1. bare monoclinic HfO2(-111), etch step NF3(g) → F (on 1 Hf) + NF2 (on 1 Hf) (NF3 breaking its N-F bond), 1.31 nm² cell: RPBE//r²SCAN+rVV10 (remark: not checked against measurements) adsorption energy before reaction (negative if bound) 0.19 eV
2. InGaZnO4 (amorphous), O atom (bonded to 1 In, 1 Ga and 2 Zn; 3.19 Å from the defect) at an O vacancy holding one H (charge -1; as H on metal; the missing O was bonded to 2 In and 1 Zn; nearest metals In at 2.0 Å, In at 2.1 Å, Zn at 2.4 Å, Ga at 2.8 Å and Ga at 2.9 Å): HSE06 on r²SCAN geometries (remark: such values missed their lab check; a learned potential made the glass; metals trap two of the electrons, and in HSE06 such forms are almost never as stable as charge +1) ¹⁷O quadrupole coupling C_Q (eQV_zz/h) -2.89 MHz
3. AlN(0001) with θ(NH2) = 0.75 and θ(NH3) = 0.25 per top-layer Al atom, reaction N-H* + Hf(NMe2)4 → N-Hf(NMe2)3* + HNMe2 (Hf(NMe2)4 = tetrakis(dimethylamido)hafnium), A = 1.00 nm² per cell: HSE06-D3(BJ)//r²SCAN+rVV10 (remark: not checked against measurements; includes a surface proton's move; the gaseous product is hardly bound there; the polar slab has an unscreened field) reaction energy with the products still adsorbed, referenced to the separated reactants -0.10 eV
4. 4H-SiC [P63mc], interstitial Ti, net spin 3 μB at charge +1 and 2 μB at charge 0: r2SCAN meta-GGA (remark: the spin is unsure; from an extrapolated curve; such barriers missed their lab check, and real ones can be far lower) classical electron capture barrier at charge +1 from the configuration coordinate diagram 0.01 eV